DFT-PBEsol run on Pd2Sc3Sn4 (space group P-6, no. 174) (remark: without LO-TO splitting) finished: highest zone-center phonon = 190 cm⁻¹
PET-OMat-S (machine-learned potential) run on C5Hf3W2 (space group R-3m, no. 166) (remark: without LO-TO splitting) finished: highest zone-center phonon = 685 cm⁻¹
rev-vdW-DF2 run on As2BaO4 (space group R-3m, no. 166) (remark: without LO-TO splitting) finished: highest zone-center phonon = 796 cm⁻¹
PET-OMat-S (machine-learned potential) run on Ga4HfZr (space group P6/mmm, no. 191) (remark: without LO-TO splitting) finished: highest zone-center phonon = 279 cm⁻¹
DFT-PBEsol run on GeIr3 (space group Pm-3m, no. 221) (remark: without LO-TO splitting) finished: highest zone-center phonon = 195 cm⁻¹
MACE-MPA-0 (machine-learned potential) run on MnIr2Al4 (space group R-3m) (remark: without LO-TO splitting) finished: highest zone-center phonon = 349 cm⁻¹
AM05 run on Cd2Hg2Te5Zn (space group I-4m2, no. 119) (remark: without LO-TO splitting) finished: highest zone-center phonon = 178 cm⁻¹
SevenNet-0 (machine-learned potential) run on AlBiCl6 (space group R-3, no. 148) (remark: without LO-TO splitting) finished: highest zone-center phonon = 302 cm⁻¹
DFT-PBEsol run on Ba2O6ScTa (space group P4/mmm, no. 123) (remark: without LO-TO splitting) finished: highest zone-center phonon = 751 cm⁻¹
PET-OMat-S (machine-learned potential) run on Co17La2 (space group R-3m, no. 166) (remark: without LO-TO splitting) finished: highest zone-center phonon = 298 cm⁻¹
GAM run on Ag6AlMg (space group P4/mmm, no. 123) (remark: without LO-TO splitting) finished: highest zone-center phonon = 230 cm⁻¹
SevenNet-l3i5 (machine-learned potential) run on Co3Zn4 (space group R-3m) (remark: without LO-TO splitting) finished: highest zone-center phonon = 261 cm⁻¹
MACE-MPA-0 (machine-learned potential) run on Nb3Ru2Mo3 (space group Immm) (remark: without LO-TO splitting) finished: highest zone-center phonon = 239 cm⁻¹
PET-OMat-S (machine-learned potential) run on NbV4Co5 (space group P4/mmm) (remark: without LO-TO splitting) finished: highest zone-center phonon = 276 cm⁻¹
DFT-PBEsol run on Bi3Hg3SeTe5 (space group Cm, no. 8) (remark: without LO-TO splitting) finished: highest zone-center phonon = 114 cm⁻¹
PET-OMat-S (machine-learned potential) run on Bi2Cs2Pt (space group Cmcm, no. 63) (remark: without LO-TO splitting) finished: highest zone-center phonon = 170 cm⁻¹
DFT-PBEsol run on AuCuIn8Ni2 (space group P422, no. 89) (remark: without LO-TO splitting) finished: highest zone-center phonon = 210 cm⁻¹
DFT-PBEsol run on Pd7Ti (space group P-6m2, no. 187) (remark: without LO-TO splitting) finished: highest zone-center phonon = 231 cm⁻¹
SevenNet-l3i5 (machine-learned potential) run on ZnSnO3 (zinc tin trioxide) (space group R32, no. 155) (remark: without LO-TO splitting) finished: highest zone-center phonon = 621 cm⁻¹
PET-OMAD-S (machine-learned potential) run on Al6AsP3Sc2 (space group Amm2, no. 38) (remark: doubtful: it relaxed to a cell whose proportions differ from the given one's by over 8%; without LO-TO splitting) finished: highest zone-center phonon = 359 cm⁻¹
PET-OMat-S (machine-learned potential) run on Ge2Ni2Ru5Si2 (space group P3m1, no. 156) (remark: without LO-TO splitting) finished: highest zone-center phonon = 335 cm⁻¹
PET-OMat-S (machine-learned potential) run on Ge2Ir3SiTa3 (space group P-62m, no. 189) (remark: without LO-TO splitting) finished: highest zone-center phonon = 386 cm⁻¹
MACE-MPA-0 (machine-learned potential) run on Ba4Co (space group Pm-3m, no. 221) (remark: without LO-TO splitting) finished: highest zone-center phonon = 83 cm⁻¹
DFT (LDA) run on CoInRe (space group I4mm, no. 107) (remark: without LO-TO splitting) finished: highest zone-center phonon = 269 cm⁻¹
DFT-PBEsol run on SiSn (space group P63mc, no. 186), +2% biaxial strain in the (0001) plane (remark: without LO-TO splitting) finished: highest zone-center phonon = 334 cm⁻¹
DFT (LDA) run on Cs3RbSe2 (space group P-4m2, no. 115) (remark: without LO-TO splitting) finished: highest zone-center phonon = 115 cm⁻¹
MACE-MPA-0 (machine-learned potential) run on OPb5Se5 (space group C2/m, no. 12) (remark: without LO-TO splitting) finished: highest zone-center phonon = 293 cm⁻¹
PET-MAD-S 1.6 (machine-learned potential) run on Si2TaTi (space group R-3m, no. 166) (remark: without LO-TO splitting) finished: highest zone-center phonon = 401 cm⁻¹
MACE-MPA-0 (machine-learned potential) run on TiRuIr2 (space group P4/mmm) (remark: without LO-TO splitting) finished: highest zone-center phonon = 194 cm⁻¹
SevenNet-l3i5+D3(BJ) (machine-learned potential) run on C3H5P3O8 (space group Cmc21, no. 36) (remark: without LO-TO splitting) finished: highest zone-center phonon = 3157 cm⁻¹
PET-OMat-S (machine-learned potential) run on Br6PdSr (space group R-3, no. 148) (remark: without LO-TO splitting) finished: highest zone-center phonon = 230 cm⁻¹
MACE-MPA-0 (machine-learned potential) run on NiRu2 (space group Pnma, no. 62) (remark: without LO-TO splitting) finished: highest zone-center phonon = 187 cm⁻¹